First-principles data

Within r2SCAN with HSE06 band edges, a Ni substitutional on Mg (NiMg) in MgZn3S4 (space group No. 215) is found to have a (+/0) donor level above the valence band of 0.62 eV, a (+/0) donor level below the conduction band of 2.95 eV, a (0/−) acceptor level above the valence band of 2.56 eV and a (0/−) acceptor level below the conduction band of 1.01 eV.
Within HSE06, a vacant O site (VO) in MgMoO4·H2O (space group No. 2) (Wyck. 2i, x/a = 0.41, y/b = 0.03, z/c = 0.22) (remark: further charges may be stable) is found to have a (2+/0) transition level above the valence band of 3.09 eV and a (2+/0) transition level below the conduction band of 2.61 eV.